r2SCAN meta-GGA predicts that boron trapped by the carbon vacancy in cubic zirconium(IV) carbide (ZrC) in Fm-3m, cubic (nearest neighbors of B: 6 Zr) has a shortest B-Zr interatomic distance of 2.40 Å and a distance from B to the nearest ideal C lattice site (vacant) of 0.00 Å.